Computed values

Ni2Cu3Ru (P3m1) was studied in DFT (PBEsol), where its formation energy equals 0.2 eV/atom.

Within HSE06 hybrid DFT, SnCoAu2S4 (I-42m) is found to have a formation energy of 0.0 eV/atom.

Within DFT (PBEsol), PtCo3N (Pm-3m) is found to have a formation energy of -0.1 eV/atom.

Within DFT-LDA, Ag2HgSnSe2Te2 (Fmm2) is found to have a formation energy of -0.1 eV/atom.

CrNb3 (P4/mmm) was studied in HSE06 hybrid DFT, where its formation energy equals 0.3 eV/atom.

Within mBEEF, LiBC (P-6m2) is found to have a formation energy of -0.5 eV/atom.

Within DFT (PBEsol), Sn3Si2Ge4C3 (Cm) is found to have a formation energy of 0.4 eV/atom.

Mn3HgSTe3 (Amm2) was studied in r2SCAN+rVV10 (remark: not the ground state), where its formation energy equals -0.5 eV/atom.